Crystal & Space group & Case & Functional & Remark & Result \\
\hline
barium scandium titanium oxide (Ba$_3$ScTi$_2$O$_9$) & P-3m1 & Zr dopant on a Ti site (Zr$_{Ti}$), 1 in every 4 substituted & rMS-RPBEl & doubtful: it includes the strain energy of another functional's geometry & substitution energy E$_{sub}$ -0.79 eV \\
Ba2MgAu4Zn3 & P-4m2 & neutral Ba vacancy, 30-atom cell, from the pure elements & HSE & doubtful: it includes the strain energy of another functional's geometry & E$_{form}$ 2.79 eV \\
Cu$_2$CdSiSSe$_3$ & Cm & - & HSE & - & average volume per atom 21.8 Å³ per atom \\
double perovskite Sr$_2$LuBiO$_6$(010) surface & - & film thickness 8.9 Å & HSE12s+SOC & - & electron affinity χ 4.09 eV \\
LaAg$_2$Al$_2$ intermetallic & I4/mmm & (100) face, film thickness 9.0 Å & HSE & - & calculated band gap 0.00 eV \\
YbCuAs2 & P4/nmm & (100) surface, 7.8 Å film & r2SCAN+SOC & doubtful & workfunction 4.38 eV \\
Co$_2$Cu$_2$Ni intermetallic & C2/m & - & MS-PBEl & - & mean density of states in a window of roughly ±0.4 eV centred on E$_F$ 0.769 states/eV per atom; spin polarization ratio near the Fermi energy -60.16 %; maximum site-projected spin moment 1.900 Bohr magnetons \\
chalcostibite CuSbS$_2$ & - & Ti dopant on a Cu site (Ti$_{Cu}$), 25% Ti doping & GGA-PBEsol & doubtful & net spin magnetisation per cell 0.405 Bohr magnetons; maximum site-projected spin moment 0.218 Bohr magnetons \\
Au$_2$SnBi$_2$ intermetallic & P2$_1$/m & - & HSE & doubtful & mean density of states in a window of roughly ±0.2 eV centred on E$_F$ 0.305 states/eV per atom \\
LaNiBi intermetallic & F-43m & (110) face, film thickness 9.4 Å & BLYP & - & electron affinity χ 2.80 eV \\
hafnium tantalum tungsten silicide (HfTaW$_2$Si$_2$) & Fmm2 & - & HSE & - & mean density of states in a window of roughly ±0.2 eV centred on E$_F$ 0.552 states/eV per atom \\
IrNi$_6$Ag intermetallic & P4/mmm & - & GGA-PBEsol & - & average volume per atom 11.6 Å³ per atom \\
Heusler MnCo$_2$Si & - & Ge dopant on a Si site (Ge$_{Si}$), 1 in every 8 substituted & GGA-PBEsol & - & substitution energy E$_{sub}$ 0.85 eV \\
scandium zinc antimonide (Sc$_6$ZnSb$_2$) & P-62m & neutral Sb vacancy (V$_{Sb}$), 27-atom supercell, elemental reference states & MS-B86bl & doubtful: it includes the strain energy of another functional's geometry & E$_{form}$ 3.77 eV \\
Ti$_4$Nb$_4$Rh intermetallic & I4/mmm & - & r2SCAN+D3(BJ) & - & E$_{form}$ -0.20 eV per atom \\
ordered FeGa$_{0.5}$Al$_{0.5}$ & Fm-3m & neutral Fe vacancy (V$_{Fe}$), 32-atom host supercell & GGA-PBEsol & - & average outward relaxation of the first-neighbor shell around the defect -0.053 Å; largest displacement of a host atom 0.078 Å \\
hafnium telluride (HfTe$_5$) & - & two-dimensional structure & DFT-LDA & doubtful & valence band maximum below the vacuum level 5.07 eV \\
TaNb$_5$C$_3$Se$_6$ & Cm & - & r2SCAN-L & doubtful: it includes the strain energy of another functional's geometry & Nb$_2$CSe$_2$–Ta$_2$CSe$_2$ mixing energy (R-3m endmembers as reference) -2.152 meV per atom \\
MnCoFe$_4$Pt$_2$Pd$_2$Ni$_2$ & Pm & - & r²SCAN & - & mean density of states in a window of roughly ±0.4 eV centred on E$_F$ 0.705 states/eV per atom; spin polarization ratio near the Fermi energy -56.33 %; maximum site-projected spin moment 3.673 Bohr magnetons \\
Cd$_6$STe$_5$ & C222 & Sb dopant on a Te site (Sb$_{Te}$) (site 1 of 3), 1 in every 20 substituted & GGA-PBEsol & doubtful & net spin magnetisation per cell 0.399 Bohr magnetons; maximum site-projected spin moment 0.064 Bohr magnetons \\
A15 V$_3$Ir & - & As dopant on an Ir site (As$_{Ir}$), 1 in every 8 substituted & GGA-PBEsol & - & mean density of states in a window of roughly ±0.4 eV centred on E$_F$ 0.839 states/eV per atom \\
RbNiC$_2$N$_2$Br & I4/mmm & neutral Rb vacancy (V$_{Rb}$), 28-atom host supercell & DFT-LDA & - & calculated highest occupied to lowest unoccupied eigenvalue gap 0.000 eV \\
MnCuGa intermetallic & P6$_3$/mmc & (10-10) face, film thickness 10.6 Å & HSE & - & mean density of states in a window of roughly ±0.2 eV centred on E$_F$ 0.314 states/eV per atom; spin polarization ratio near the Fermi energy -26.44 %; maximum site-projected spin moment 4.250 Bohr magnetons \\
ErH3O3(0001) surface & P6_3/m & 5.2 Å film & r²SCAN & not the ground state & magnetic moment per atom 0.43 Bohr magnetons per atom \\
strontium manganese germanide (SrMnGe) & P4/nmm & (100) face, film thickness 9.9 Å & HSE & - & mean density of states in a window of roughly ±0.2 eV centred on E$_F$ 0.359 states/eV per atom; spin polarization ratio near the Fermi energy 37.61 %; maximum site-projected spin moment 3.913 Bohr magnetons \\
Cd2Si2SbAs3 & C2 & - & SevenNet-l3i5 (machine-learned potential) & - & S-wave velocity of the polycrystalline material 1.876 km/s; Debye temperature Θ$_D$ from the average sound velocity 211.0 K \\
Si & P21/m & (010) surface, 7.7 Å film, hydrogen-capped & r²SCAN & - & electron affinity χ 3.02 eV \\
Cs$_2$Ba$_3$Cu$_2$Sb$_2$S$_{10}$ & P-1 & Ge dopant on a Sb site (Ge$_{Sb}$), 1 in every 4 substituted & r²SCAN & - & lattice parameter a 7.470 Å; b-axis length 8.975 Å; unit-cell parameter c 9.442 Å; average bond length at the dopant site (3 nearest neighbors) 2.315 Å; lattice volume change on a per-atom basis -0.203 % \\
ordered GaTe$_{0.625}$S$_{0.375}$ & Pm & - & r2SCAN+D3(BJ) & - & average electron effective mass 0.28 m_e \\
Rb$_2$Cd$_2$OSe$_2$ & C2/m & - & HISS & - & calculated minimum direct energy gap 2.779 eV \\
Sc2Ag2Cr3WO16 & P-4m2 & - & r²SCAN & - & harmonic mean of the directional hole effective masses 2.278 m_e; ScAgCr$_2$O$_8$–ScAgW$_2$O$_8$ mixing energy (I-4m2 endmembers as reference) -19.03 meV per atom \\
RbLiGeF$_6$ & P312 & - & GGA-PBEsol & without LO-TO splitting & maximum zone-center phonon frequency (no LO-TO splitting) 585 cm^-1 \\